Task: estimate the HSE06-D3(BJ)//r2SCAN+rVV10 result for the reaction Si2Cl6(g) → SiCl3* + SiCl3* (dissociative adsorption; SiCl3 goes to the Si rest atom and SiCl3 to the Si adatom) at an adatom and the nearest rest atom (bare Si and bare Si) on clean Si(111)-2×2 with adatoms (1.54 nm² cell) (remark: not checked against measurements).
Answer: reaction energy ΔE, separated reactants → product -2.99 eV

Task: estimate the ωB97M-V/SMD//B3LYP-D4 result for the second transition state in the aqueous cleavage of the Ge-Ge bond of GeH-Ge at a corner of a ten-atom cage cut from germanium and capped with H, as on a (111) face (a cluster model of germanium) by F⁻ (3 further explicit waters, etchant at 1 mol/L, direct path with no adduct; at this point: Ge-O forms and H transfer).
Answer: IAO partial charge of the central Ge 0.59 e, IAO charge on the leaving Ge -0.12 e and bond order (Wiberg) of the nascent Ge–O bond 0.37

Q: What does ωB97X-D3(BJ) give for the product complex of the gas-phase ligand exchange Ni(dmap)2 + SiH(CH3)3 → NiH(dmap) + Si(CH3)3(OCH(CH2N(CH3)2)(CH3)) (singlet; dmap: 1-dimethylamino-2-propoxide)?
A: The r_Ni–N (bond cleaved in the reaction) is 1.97 angstrom, the Ni-N Mayer bond order (bond broken by the reaction) is 0.42, the r_Si–H (bond cleaved in the reaction) is 4.03 angstrom, the Si-H Mayer bond order (bond broken by the reaction) is 0.00, the r(Ni–H) for the bond made in the reaction is 1.49 angstrom and the Ni-H Mayer bond order (bond formed by the reaction) is 1.00.

Task: estimate the HSE06 result for phosphorus on the silicon site next to a silicon-on-hafnium antisite defect in HfSiO4 (space group I41/amd) (ground-state structure at each charge state q) (remark: the supercell may bias an open shell's anisotropy; not checked against measurements).
Answer: minimum principal component of the elastic dipole tensor for q = 0 (positive = expansive) -7.2 eV, intermediate eigenvalue of the elastic dipole tensor in charge state 0 (positive for lattice expansion) -2.2 eV and highest principal component of the elastic dipole tensor, P_max (charge state 0, positive for expansion of the host) 4.8 eV

Task: estimate the LAK on r2SCAN geometries result for a Ga atom (neighbours O at 1.90, 1.92, 1.93, 1.97 and 2.00 Å; nearest metal Zn at 2.96 Å; 3.78 Å from the defect) at an O vacancy (charge +2; the missing O was bonded to 2 Ga and 1 Zn; nearest metals Zn at 1.7 Å, Ga at 2.2 Å, Ga at 2.6 Å, Ga at 3.1 Å and Zn at 3.1 Å) in amorphous Ga-Zn oxide (Ga:Zn = 2:1) (remark: such values missed their lab check; a learned potential made the glass; includes a lasting rearrangement of the glass).
Answer: ⁷¹Ga NMR quadrupolar coupling parameter C_Q 17.3 MHz and electric field gradient asymmetry parameter 0.81

Task: estimate the HSE06 on r2SCAN geometries result for an O atom (of a hydroxyl; neighbours In at 2.11 Å (which has 5 O), In at 2.28 Å (6 O); H at 0.994 Å; 0.99 Å from the defect) at interstitial H (charge +1; as a hydroxyl; nearest metals Zn at 2.5 Å, In at 2.6 Å, In at 2.6 Å, Zn at 2.7 Å and In at 2.8 Å) in amorphous indium zinc oxide with an atomic In:Zn ratio of 2:1 (remark: such values missed their lab check; a learned potential made the glass; the sign means little, as η is near 1).
Answer: ¹⁷O QCC (C_Q) 4.57 MHz and electric field gradient asymmetry parameter 0.87

Q: What does PBEsol on r2SCAN geometries give for interstitial Ni in amorphous AlN (ground-state site in each structural model, averaged over models) (remark: not checked against measurements; a learned potential made the glass; charge or spin leaves the guest in some cells)?
A: The E(0/-1) - E_VBM is 2.26 eV.

Q: What does r²SCAN give for a-SiOC with 9% C and no H, with a single Co interstitial (q = -1, ensemble mean over amorphous models, lowest-energy site in each) (remark: this method missed its lab check; the glass is a bond-switching model)?
A: The nearest-neighbor distance of Co is 1.92 angstrom.

Task: estimate the r2SCAN ΔSCF on HSE06 geometries result for a Si atom (bonded to 1 O at 1.66 Å, 1 S at 2.13 Å and 2 Si at 2.29 to 2.31 Å; bonded to the added S; 0.8 Å into the Si from the Si/SiO2 interface at the channel's upper face) at a Si dangling bond (backed by two Si and one O) with added SH (charge 0; at the Si/SiO2 interface at the channel's upper face) in a stack of HfO2 on SiO2/Si(001) (remark: atoms' shifts narrowly missed their lab check; one small model of the interface; the frozen core made Si's shifts 12% too large in test molecules).
Answer: Si 2p core-level shift relative to the same atom in the defect-free structure 0.28 eV

Task: estimate the rev-vdW-DF2 result for the reaction N2O* → NO* + N* on Mo(110) precovered with 1.8 CH2CHCHCH2 per nm² (1.12 nm² cell) (remark: not checked against measurements; the layer rearranges into a higher form than its reference, and a lower one may exist; an adsorbed state may be short-lived; it may split as it lands; the layer rearranges into a lower form than its reference; the layer has a lower arrangement that the search missed).
Answer: surface reaction energy ΔE, each adsorbate in its own cell -2.29 eV

Q: What does rev-vdW-DF2 give for the reaction Al(Me-amd)I* → AlI* + Me-amd* on Al-terminated Ni2Al3(10-11) (Me-amd: N,N'-dimethylacetamidinate)?
A: The dTS(Al-N), breaking bond is 2.63 angstrom, the ν‡ (magnitude of the imaginary frequency, fixed slab) is 106 1/cm, the Bader charge on the adsorbate in the transition state (net) is -1.40 e and the zero-point energy contribution to the forward activation barrier is 0.01 eV.

Q: What does r²SCAN give for B on Mg's site next to Ga on Mg's site in MgO (space group Fm-3m) (in its lowest form at each charge) (remark: not checked against measurements)?
A: The lowest principal value of the defect elastic dipole, q = +2, Fermi energy at the valence-band maximum (expansion positive) is -0.1 eV, the middle eigenvalue of the elastic dipole tensor, charge state +2, EF at the valence band maximum (positive for lattice expansion) is 1.7 eV and the largest principal value of the elastic dipole tensor in charge state +2 with the Fermi level at the VBM (positive for lattice expansion) is 7.6 eV.

Q: What does PBEsol on r2SCAN+rVV10 geometries give for anatase-phase TiO2 in which 3 Ta and 1 Li replace Ti atoms in a cell of 16 formula units (minimum-energy arrangement among those tried, cell and ions relaxed to zero stress, Pmm2, a ≤ b along the undistorted anatase axes) (remark: not checked against measurements)?
A: The mean Born dynamical charge of titanium in the a direction is 6.57 e, the average Born effective charge of Ti along the b axis is 6.20 e, the Born effective charge along c averaged over all Ti ions is 5.50 e, the mean Born dynamical charge of tantalum in the a direction is 6.68 e, the average Born effective charge of Ta along the b axis is 7.96 e and the Born effective charge along c averaged over all Ta ions is 6.61 e.

Q: What does r²SCAN give for an O atom (bonded to 1 In and 3 Zn; 3.37 Å from the defect) at interstitial H (charge -1; as H on metal; nearest metals Zn at 1.6 Å, Zn at 1.8 Å, Zn at 2.5 Å, In at 2.9 Å and Zn at 3.3 Å) in amorphous indium zinc oxide with an atomic In:Zn ratio of 1:2 (remark: not checked against measurements; a learned potential made the glass; usually not the lowest form at this charge; without the cell's charged background, about 0.2 eV higher per unit of positive charge; with the core hole its sign may differ)?
A: The initial-state O 1s binding energy relative to the average for oxygen in the defect-free film is 0.18 eV and the initial-state contribution to the O 1s binding energy shift, referenced to the same atom with no defect present is 0.02 eV.

Q: What does PBEsol give for Mn-on-Mo substitution at the tetragonal-MoSi2(110)/Ti(0001) coincidence interface (area per solute 0.71 nm², surface cell ratio 4:9, relative rotation 0.1°, residual Ti strain 2.8% / 2.5%) (remark: the same calculation in r2SCAN missed its lab check; an idealized interface, with no sites tried inside the Ti; the conductor would break within itself first)?
A: The Rice-Wang strengthening energy per solute atom (positive = strengthening, negative = embrittling), solute remaining on the MoSi2 surface is -0.03 eV.

Task: estimate the r2SCAN+rVV10//rev-vdW-DF2 result for MoO2Br2 adsorbed on H-precovered (14.8 nm⁻²) Si-terminated Mo3Si(110) (simulation cell of 1.35 nm² in the surface plane) (remark: the same calculation in rev-vdW-DF2 missed its lab check on clean surfaces; the layer rearranges into a higher form than its reference, and a lower one may exist; it may split as it lands).
Answer: adsorption energy difference from the bare surface (positive if weaker) -0.07 eV